Simulation summary

compound & symmetry & functional & result \\
\hline
Rb$_{3}$AcPu$_{2}$S$_{6}$ & C2/m & r2SCAN+rVV10 & other spins edge below the valence band top 1.69 eV; other spins edge above the conduction band bottom 0.85 eV \\
RbNaIrCl$_{6}$ & P312 & r2SCAN+rVV10 & formation energy -1.35 eV/atom \\
SrAg2MnV2O8 & C2/c & r2SCAN+U & site moments (Mn) 4.16 μB; site moments (V) 0.08 μB \\
Cs(NH$_{3}$)$_{2}$Se & Cmcm & r2SCAN+rVV10 & volume 12.4 Å³/atom \\
BaPdAs & P2$_{1}$3 & r2SCAN+rVV10 & nearest neighbours (Pd–As) 2.45 Å; nearest neighbours (Ba–As) 3.32 Å \\
GdAsO$_{3}$ & P2$_{1}$/c & r2SCAN & nearest neighbours (As–O) 1.76 Å; nearest neighbours (Gd–O) 2.39 Å \\
Ag2AuZn & I4/mmm & r2SCAN & plasma frequency 8.21 eV; rms Fermi velocity 12.8 ×10⁵ m/s; resistivity times mean free path 9.64 ×10⁻¹⁶ Ω m²; lowest plasma frequency 7.70 eV; highest plasma frequency 8.45 eV; resistivity times mean free path along best axis 9.02 ×10⁻¹⁶ Ω m² \\
Dy2Pt9Ge3 & C2/c & r2SCAN & mean Bader charge (Dy) 1.78 e; mean Bader charge (Pt) -0.63 e; mean Bader charge (Ge) 0.70 e \\